* ScRuNiIn (F-43m): PBEsol+DMFT maximum dynamically screened moment of a d shell in the paramagnetic state 0.063 Bohr magnetons, highest instantaneous on-site magnetic moment of the d electrons 1.421 Bohr magnetons, quasiparticle mass enhancement 1.223
* T′-CuLa₂O₄, -2.25% biaxial strain in the (100) plane, other dimensions held: PBEsol+DMFT maximum dynamically screened moment of a d shell in the paramagnetic state 0.173 Bohr magnetons, highest instantaneous on-site magnetic moment of the d electrons 0.748 Bohr magnetons, quasiparticle mass enhancement 1.580